DFT results

| formula | system | method | remark | result |
|---|---|---|---|---|
| hydrogenated amorphous silicon carbonitride (SiCN:H) with 21% H (modelled as Si46N32C26H28) | reaction Si-N + H2 → Si-H + H-N of one molecule with one Si-N bond, at one 1.84 Å bond picked for a low product, with the attacked Si bonded to 1 N and 3 C, and the leaving N to 3 Si at angles of 84° and 132° to the bond, with the molecule beside it, before it reacts | r2SCAN+rVV10 | the glass is a bond-switching model | net atomic charge on the attacked Si (Bader) 2.76 e; atoms-in-molecules (AIM) net charge of the leaving nitrogen -2.22 e; q$_{Bader}$(attacking H of the molecule) 0.00 e; transferred-H Bader charge -0.02 e |
| bare NiSi(010), in the setting Pnma, whose b is the shortest axis | C atom (bonded to H and 2 C) of intact adsorbed CpH, coverage 0.89 per nm² | RPBE ΔSCF on r2SCAN+rVV10 geometries | not checked against measurements; the thin slab distorts; the surface is metastable, as it has a lower form | core-level C 1s binding-energy shift (relative to C bonded to H and 2 C in gaseous CpH, 1.35 and 1.46 Å from its heavy neighbours, after adding the adsorbate-free surface's work function) -1.72 eV |
| bimolecular gas-phase exchange TaH$_2$F$_3$ + SiH$_4$ → TaH$_3$F$_2$ + SiH$_3$F | - | ωB97X-D3(BJ) | - | entropy of activation at 298 K and 1 bar (singlet pathway, from separated reactants) -144.4 J/(mol K); ΔZPE‡ (singlet, relative to separated reactants) 9.2 kJ mol⁻¹ |
| SnSSe/ZrS$_2$ van der Waals bilayer sliding from AbC AcB to AbC BaC stacking, upper SnSSe layer with S facing ZrS$_2$, Se facing vacuum and Sn in between | site order bottom to top, uppercase = anion, coherently strained layers | HSE06-D3(BJ) on r2SCAN+rVV10 geometries | not checked against measurements | change in the electrostatic potential discontinuity, top-side minus bottom-side vacuum -32.3 mV; switchable 2D polarization (half the absolute change in out-of-plane dipole moment per unit area) 0.143 pC/m |